- third intermediate in the aqueous cleavage of the Ge-O bond of Ge(OH)3-OGe(OH)3 (a cluster model of GeO2) by acid hydrolysis with H3O⁺, 4 further explicit waters, etchant at 1 mol/L, associative path; at this point: adduct: ωB97M-V/SMD//B3LYP-D4 Wiberg bond index of the Ge–O bond to the leaving group 0.31, q$_{IAO}$(central Ge) 1.75 e, q$_{IAO}$(leaving O) -0.80 e
- bare Al(111), band of the antisymmetric C-H stretch of CH3 bonded to N (mixed with the symmetric C-H stretch of CH3 bonded to N; the lower in wavenumber of 2 such; 6 modes per cell) at the reacting site after the step Hf(NMe2)4 → Hf(NMe2)3* + NMe2*, 1.1 nm² cell: r2SCAN+rVV10 (remark: the product may have lower forms) average bond length for the stretching mode 1.103 Å, Cartesian spring constant between the bonded atoms along the internuclear axis 27.0 eV/Å²
- hydroxylated hexagonal La2O3(0001), with 10.0 OH per nm², band of the bend of OH bonded to three La (the 3rd highest in wavenumber of 3 such; 2 modes per cell) at the reacting site after the step O-HfCl3* + H2O → O-HfCl2(OH)* + HCl (earlier: HfCl4 binds at O-H and loses Cl as HCl), 1.2 nm² cell: GGA-PBEsol (remark: such values missed their lab check in r2SCAN+rVV10; one of several forms of this termination; the product may have lower forms; less sure, as it couples to atoms that were held) intensity-weighted mean harmonic frequency 623 cm-1
- reaction Ru(dmpd)2* + O* → Ru(dmpd)* + CH3C(CH2)CHC(CH3)CH2O* on Ru(0001), dmpd: 2,4-dimethylpentadienyl: r2SCAN+rVV10//rev-vdW-DF2 (remark: this method puts whole depositions too far uphill) energy of reaction with all species adsorbed separately -2.07 eV
- clean NiSi(010) slab (Miller indices referred to the Pnma cell with b shortest), O atom (bonded to C and Al, and to Si of the surface) of intact adsorbed AlMe2(OiPr), θ = 0.44 nm⁻²: RPBE ΔSCF on r2SCAN+rVV10 geometries (remark: its lab check passed, but had no case like this; the thin slab distorts; the surface is metastable, as it has a lower form; at best metastable, as a reacted form is lower) O 1s binding energy (referenced to the Fermi level, calibrated to one measured line) 532.53 eV
- α-cristobalite SiO2(101) with 4.9 single silanols per nm², reaction O-Si(SiCl3)Cl(OH)* + H2O → O-Si(SiCl3)(OH)2* + HCl (co-reactant's ligand exchange; following O-H* + Si2Cl6 → O-Si(SiCl3)Cl2* + HCl and then O-Si(SiCl3)Cl2* + H2O → O-Si(SiCl3)Cl(OH)* + HCl; the grafted Si is bonded to one O of the surface; SiCl3 = trichlorosilyl), 1.63 nm² cell: RPBE//r2SCAN+rVV10 (remark: r2SCAN+rVV10 missed its lab check on barriers; a higher saddle may lie on the way; a lower path may exist) energy barrier relative to the adsorbed reactants 1.28 eV, TS energy relative to isolated reactants 0.85 eV, back-reaction barrier from the surface-bound products 1.16 eV
- Mo (Im-3m), cleavage through a sheet of Li on Mo sites in the (100) plane, 2.52 Li per nm² or 1 per 4 primitive cells of the plane, neutral cell, cut between atomic planes 1.58 Å apart: RPBE on rescaled r2SCAN geometries (remark: the same calculation in r2SCAN missed its lab check; may be of another magnetic state) E$_{seg}$ per Li atom (bulk → relaxed cleavage surface, negative values weaken cohesion) -2.29 eV, change in relaxed work of separation ΔW$_{sep}$/W$_{sep}$,0 relative to the pure crystal -15.3 %
- SiH$_4$ adsorbed on Ru/Si-terminated CsCl-type RuSi(110) precovered with 7.2 Cl per nm², A = 0.97 nm²: rev-vdW-DF2 (remark: the surface itself rearranges; the layer rearranges into a higher form than its reference, and a lower one may exist) smallest bond length between Si of the adsorbate and Ru of the surface 2.51 Å, smallest bond length between H of the adsorbate and Ru of the surface 1.69 Å, max. Si-H bond length (adsorbate) 1.76 Å